compound  space group  theory  theoretical minimum direct energy gap [eV]
orthorhombic Cd2Zn3S2Se3  Imm2  DD-PBE0  2.037